Calculated properties

| formula | space group | system | functional | directionally averaged κL at 300 K from the r2SCAN phonon BTE with one element's mass altered [W/m·K] | lattice thermal conductivity along the most conductive direction at 300 K (BTE, r2SCAN, atomic mass of one element changed) [W/m·K] | κ_lat along the lowest-conductivity axis (T = 300 K, BTE, r²SCAN, mass of one atomic species changed) [W/m·K] | lattice thermal conductivity anisotropy κ_max/κ_min at 300 K with one element's mass changed (BTE, r2SCAN) | mean phonon thermal conductivity of the isotopically pure crystal at 300 K from the Boltzmann transport equation in r2SCAN, with the mass of one element altered [W/m·K] | average frequency-normalised phonon broadening at 300 K from Boltzmann transport in r2SCAN with a modified mass for one element [%] |
|---|---|---|---|---|---|---|---|---|---|
| AsCd2P3Sn2 | #5 | temperature: 300, mass of: As, mass: 31.0 | Boltzmann equation in r2SCAN+rVV10, with As's mass set to 31 | 13.25 | 13.92 | 12.44 | 1.12 | 13.79 | 0.53 |
| B20 GeRu | #198 | temperature: 300, mass of: Ge, mass: 28.1 | Boltzmann equation in r2SCAN, with Ge's mass set to 28.1 | 12.16 | 12.16 | 12.16 | 1.00 | 12.66 | 0.76 |
| Al2BiAs | I-42d | temperature: 300, mass of: As, mass: 121.8 | Boltzmann equation in r2SCAN+rVV10, with As's mass set to 121.8 | 20.59 | 21.56 | 18.66 | 1.16 | 20.59 | 0.28 |
| MoSTe | #164 | temperature: 300, mass of: Mo, mass: 300.0 | Boltzmann equation in r2SCAN+rVV10, with Mo's mass set to 300 | 21.51 | 31.94 | 0.66 | 48.64 | 25.59 | 0.28 |
| ordered Cd0.5Zn0.5S | #115 | temperature: 300, mass of: S, mass: 79.0 | Boltzmann equation in r2SCAN+rVV10, with S's mass set to 79 | 9.11 | 9.55 | 8.24 | 1.16 | 9.30 | 1.40 |
| InNaO6Si2 | #15 | temperature: 300, mass of: Na, mass: 6.9 | Boltzmann equation in r2SCAN, with Na's mass set to 6.9 | 6.38 | 8.67 | 5.06 | 1.71 | 6.39 | 2.53 |
| GeS4Zn2 | #121 | temperature: 300, mass of: Zn, mass: 260.0 | Boltzmann equation in r2SCAN, with Zn's mass set to 260 | 9.00 | 10.88 | 8.06 | 1.35 | 9.78 | 1.42 |
| Be4CdTe5 | #119 | temperature: 300, mass of: Cd, mass: 9.0 | Boltzmann equation in r2SCAN, with Cd's mass set to 9 | 21.80 | 26.39 | 12.61 | 2.09 | 26.46 | 0.54 |
| Cd2UO5 | C2/c | temperature: 300, mass of: Cd, mass: 40.1 | Boltzmann equation in r2SCAN, with Cd's mass set to 40.1 | 1.84 | 2.32 | 1.54 | 1.50 | 1.84 | 5.91 |
| monoclinic InO4Ta | - | temperature: 300, mass of: In, mass: 45.0 | Boltzmann equation in r2SCAN, with In's mass set to 45 | 12.35 | 15.82 | 9.10 | 1.74 | 12.36 | 1.30 |
| Ga4GeSb2Te | #121 | temperature: 300, mass of: Te, mass: 79.0 | Boltzmann equation in r2SCAN+rVV10, with Te's mass set to 79 | 13.04 | 13.52 | 12.08 | 1.12 | 13.29 | 0.79 |
| Hf3O8Sn | #3 | temperature: 300, mass of: Hf, mass: 91.2 | Boltzmann equation in r2SCAN, with Hf's mass set to 91.2 | 12.57 | 13.99 | 9.90 | 1.41 | 12.66 | 1.30 |
| AsMg2P3Sn2 | #5 | temperature: 300, mass of: As, mass: 31.0 | Boltzmann equation in r2SCAN+rVV10, with As's mass set to 31 | 16.18 | 18.21 | 14.96 | 1.22 | 16.95 | 0.82 |
| Li5O5Ta | #12 | temperature: 300, mass of: Li, mass: 1.0 | Boltzmann equation in r2SCAN, with Li's mass set to 1 | 10.42 | 16.80 | 6.97 | 2.41 | 10.43 | 3.98 |
| Zr3WN6 | Cmc21 | temperature: 300, mass of: N, mass: 28.0 | Boltzmann equation in r2SCAN, with N's mass set to 28 | 4.88 | 5.78 | 3.56 | 1.62 | 4.91 | 1.60 |
| Ga4SnSb2S | I-42m | temperature: 300, mass of: S, mass: 127.6 | Boltzmann equation in r2SCAN+rVV10, with S's mass set to 127.6 | 11.20 | 11.79 | 10.02 | 1.18 | 11.33 | 1.11 |